First-principles data

compound, space group, system, experiment, method, remark, result
barium indium arsenide BaInAs, No. 62, "P_As, dopant: P, 12.5%", -, vdW-DF2, -, DOS within ~0.4 eV of E_F 0.185 states/eV per atom
Zr5AlSn2 intermetallic, No. 15, "Sn_Zr^{0} (15-fold site), supercell size: 32 atoms, reference: pure elements", -, GGA-PBEsol, -, E_f 0.8 eV
K2CdSn intermetallic, No. 63, -, -, HISS, -, calculated largest spacing between adjacent energy levels near the Fermi level 0.324 eV; calculated HOMO-LUMO energy gap ΔE_HL 0.324 eV
cesium copper manganese chloride Cs2CuMnCl6, No. 139, "(100) surface plane, t_film = 14.4 Å", -, GGA-PBEsol, -, IP 5.6 eV
Zr3O2, R-3c, "(10-11) surface, 13.8 Å film", -, DFT-LDA, -, DOS within ~0.2 eV of E_F 0.509 states/eV per atom
rocksalt indium arsenide, No. 225, -, "InAs (ZnS type, F-43m): formation enthalpy -57.7 kJ/mol, or -0.299 eV/atom (298 K)", HSE, doubtful: it includes the strain energy of another functional's geometry, formation energy per atom -0.1 eV/atom
TiMn2Ga3 intermetallic, No. 65, -, -, MACE-MPA-0 (machine-learned potential), -, average volume per atom 14 Å³ per atom
HfZr2S2Te4, Cm, -, -, HSE06+D3(BJ), -, calculated bandgap 0.0 eV
rock-salt InSb, Fm-3m, -, -, LAK, -, DOS within ~0.4 eV of E_F 0.542 states/eV per atom
MoRu10Co intermetallic, No. 148, "Pd_Co, 1 out of 4", -, r²SCAN, -, substitution energy -0.3 eV
cobalt ruthenium phosphide CoRuP2, No. 11, "P_Ru^{0}, supercell size: 32 atoms, reference: pure elements", -, vdW-DF-cx, doubtful: it includes the strain energy of another functional's geometry, E_f 2.4 eV
Sn2Ca12SiGeO4, No. 25, -, -, GGA-PBEsol, -, average volume per atom 21 Å³ per atom